1. CuRuO<sub>3</sub>F [P-1, No. 2]: r2SCAN+U quadrupole coupling size (Ru) 63.0 MHz, highest NQR line (Ru) 16.8 MHz, field gradient Vzz (F) 10.6 ×10²¹ V/m², field gradient's asymmetry (F) 0.80
2. TaNbCTe2 [P3m1]: r2SCAN+rVV10 quadrupole coupling size (Nb) 9.13 MHz, highest NQR line (Nb) 1.52 MHz, field gradient Vzz (C) 0.07 ×10²¹ V/m², field gradient's asymmetry (C) 0.00
3. Sc2InAl [I4/mmm]: DFT (r2SCAN) quadrupole coupling size (In) 210 MHz, highest NQR line (In) 35.0 MHz, field gradient Vzz (Al) -2.78 ×10²¹ V/m², field gradient's asymmetry (Al) 0.00, quadrupole coupling size (Al) 9.84 MHz, highest NQR line (Al) 2.95 MHz
4. Hf3NbAl2 [P-3m1]: DFT (r2SCAN) quadrupole coupling size (Al) 1.87 MHz, highest NQR line (Al) 0.560 MHz
5. C<sub>17</sub>H<sub>12</sub>FNO [P-1, No. 2]: r2SCAN+rVV10 quadrupole coupling size (N) 3.42 MHz, highest NQR line (N) 2.91 MHz, field gradient Vzz (F) 27.2 ×10²¹ V/m², field gradient's asymmetry (F) 0.15
6. BaZnB2O5 [C2]: DFT (r2SCAN) quadrupole coupling size (Zn) 30.6 MHz, highest NQR line (Zn) 9.17 MHz, field gradient Vzz (B) 2.66 ×10²¹ V/m², field gradient's asymmetry (B) 0.40, quadrupole coupling size (B) 2.61 MHz, highest NQR line (B) 1.34 MHz
7. CrTa<sub>2</sub>O<sub>6</sub> [C2/m, No. 12]: r2SCAN+U quadrupole coupling size (Ta) 1292 MHz, highest NQR line (Ta) 253 MHz
8. Ba<sub>2</sub>Sr<sub>2</sub>Zn<sub>3</sub>Si<sub>5</sub> [P-6m2, No. 187]: DFT (r2SCAN) quadrupole coupling size (Sr) 10.4 MHz, highest NQR line (Sr) 1.73 MHz